Computed values

Formula & Case & Theory & Remark & ¹⁷O C_Q [MHz] & Electric-field-gradient (EFG) asymmetry η \\
\hline
InGaZnO$_{4}$ (amorphous) & O atom (bonded to 3 In and 1 Ga at 1.85 to 2.24 Å), defect-free quenched configuration #6 & r2SCAN & such values missed their lab check; a learned potential made the glass & -2.02 & 0.70 \\